Calculated properties

At the rev-vdW-DF2 level, the loss of one F atom from adsorbed RuF₅ to the Ru(0001) surface, leaving RuF₄* and F*, at a silicon precoverage of 11.8 atoms per nm² (simulation cell of 1.02 nm² in the surface plane) (remark: the layer has a lower arrangement that the search missed; an earlier saddle may be higher; a reactant or product has no intact minimum; further bonds break past the saddle) shows a transition-state Ru–F bond length for the bond being broken of 2.61 Å, a ν_imag of the transition state (magnitude, slab frozen) of 35 1/cm and a net Bader charge of the adsorbate at the transition state of -2.31 e.